First-principles data

According to HSE06 hybrid DFT, TaZnGaAl (I-4m2) has a lowest q = 0 optical phonon frequency ν<sub>opt</sub> (minus sign if imaginary) of 114.1 cm^-1.